DFT results

crystal & symmetry & case & method & lowest optical-branch frequency at the BZ center (negative for an imaginary mode) [cm-1] \\
\hline
Mo$_2$P$_3$ & P$\bar{6}$m2, hexagonal & (0001) in-plane biaxial strain of +0.75% & r²SCAN & 145.0 \\